Calculated properties

Ca₂IrSn₈ (space group P4/mmm), Y_Ca, 1 of 8 replaced
functional: DFT-PBEsol
N(E) within ~0.4 eV of E_F: 0.388 states/eV per atom

Y3NiAl3 (space group P-1), Cu substituting for Ni, 1 in 4
functional: DFT-PBEsol
N(E) within ~0.4 eV of E_F: 0.861 states/eV per atom

2H-niobium disulfide, Ir_Nb, 1 of 8 replaced
functional: rVV10
remark: doubtful: the cells may differ in a second way, such as a distortion that only some of them made, so their differences needn't come from the stated change
N(E) within ~0.4 eV of E_F: 0.422 states/eV per atom

La₄Si₃ (space group I4̄3d)
functional: WC
remark: doubtful: the average over energy may be far from the value at the Fermi level itself, and can even change the other way
N(E) within ~0.4 eV of E_F: 0.659 states/eV per atom